Simulation summary

HSE06 hybrid DFT predicts that PbRuO3 (Pm-3m) (at 2.5 GPa) has a maximum spin magnetic moment on a single atom of 1.104 Bohr magnetons. r2SCAN meta-GGA predicts that Nd2PdO4 (I4/mmm) has a maximum spin magnetic moment on a single atom of 2.909 Bohr magnetons. DFT (PBE) predicts that MoFeNi (P2_1/m) has a maximum spin magnetic moment on a single atom of 1.810 Bohr magnetons. rSCAN predicts that VO (vanadium monoxide) (I4/mmm) (P = 8 GPa) has a maximum spin magnetic moment on a single atom of 2.471 Bohr magnetons. PBE+U predicts that Gd12Fe2In3 (I4/mmm) has a maximum spin magnetic moment on a single atom of 7.080 Bohr magnetons. r2SCAN meta-GGA predicts that Mg3NiSi2O8 (Pmc2_1) has a maximum spin magnetic moment on a single atom of 1.720 Bohr magnetons. r2SCAN meta-GGA predicts that Ag2MnF5 (C2/c) has a maximum spin magnetic moment on a single atom of 3.770 Bohr magnetons. r2SCAN meta-GGA gives Na3Li2CrO4 (Pmn2_1) a maximum spin magnetic moment on a single atom of 2.760 Bohr magnetons.